According to r2SCAN+rVV10, Nb3W2Si3C [P4/mmm] has a net moment of 0.00 μB/atom.
According to r2SCAN, Hf3In2B4 [P-6m2] has a density of 10.47 g/cm³, an energy above competing phases of 51 meV/atom, a cohesive energy of 6.16 eV/atom and a states at Fermi level of 0.40 per eV per atom.
At the r2SCAN+rVV10 level, TiNbV2O9I [P4/n] shows a net moment of 0.00 μB/atom.
According to r2SCAN, NaTi6Ta4V3NS25 [P3] (remark: the magnetic order is undecided) has a largest atomic moment of 1.85 μB, a magnetisation of 0.04 T and a lead of parallel spins over the best other order of -4 meV per magnetic atom.
At the r2SCAN+U+rVV10 level, Cu5O5N [P-1] shows a calculated least direct gap of 0.41 eV.
According to r2SCAN, the indium aluminum oxide InAlO3 [Pnma] has a density of 6.44 g/cm³, an energy above competing phases of 47 meV/atom and a cohesive energy of 5.44 eV/atom.
At the r2SCAN+rVV10 level, Sr23MoSi7PO8 [Pm] shows a bulk modulus of 53 GPa.
According to r2SCAN, Sc4Ru3In [P4/mmm] has a density of 7.04 g/cm³, an energy above competing phases of 23 meV/atom, a cohesive energy of 5.28 eV/atom and a states at Fermi level of 0.53 per eV per atom.
At the r2SCAN level, Li2MgGeTe4 [Pmn21] shows a volume of 31.3 Å³/atom.
At the the study of adsorption in HSE06+D4 (starting from r2SCAN's structures) level, the (0001) facet of TiNi2Cu intermetallic [P63/mmc] (remark: on one of two sides that nearly tie) shows an adsorption energy of OH by HSE06+D4 of -0.07 eV.
According to r2SCAN, Na2Fe2Co5Ni3P6 [P-4m2] has a net moment of 0.00 μB/atom.
At the r2SCAN+rVV10 level, the niobium platinum boride Nb2Pt9B4 [P4/mmm] shows a net moment of 0.00 μB/atom.